DFT results

an isolated Zr adatom at the A-type step (square microfacet) of Cu(111) was studied in r²SCAN+rVV10 (remark: this method missed its lab check on barriers; the adatom is metastable, as it's lower once it enters or rearranges the surface), where its migration barrier on the upper terrace, by hopping equals 0.058 eV, its edge-diffusion activation barrier at the lower step edge (hop mechanism) equals 0.188 eV, its downhill hopping barrier across the step, from the upper edge equals 1.091 eV, its excess energy of the hop-down transition state over the terrace-hop transition state equals 1.033 eV and its ES barrier for descent by exchange, E_saddle(step) − E_saddle(terrace) equals 0.246 eV.